{"compound": "silver nitrate", "space_group": "P21212, no. 18", "method": "MACE-MPA-0 (machine-learned potential)", "remark": "doubtful: it relaxed to a cell whose proportions differ from the given one's by over 8%", "energy relative to the R3c structure [meV/atom]": 15.35}